Computed values

crystal  symmetry  case  theory  result
TiTaAl$_{4}$  Imma  -  PBEsol  lattice constant a 3.931 Å; lattice constant b 3.933 Å; lattice constant c 24.36 Å
Ti$_{2}$CN  P4/mmm  -  PBE  lattice constant a 3.031 Å; lattice constant c 4.286 Å
Sn$_{2}$GeSeTe$_{2}$  P3m1  -  r2SCAN  lattice constant a 4.297 Å; lattice constant c 11.16 Å
GeTe (germanium(II) telluride)  -  (11-20)-cut slab, with a thickness of about 8 Å  rev-vdW-DF2  lattice constant a 4.364 Å; lattice constant b 7.307 Å; mean distance to the nearest neighbour 2.805 Å; height between the outermost atoms 6.485 Å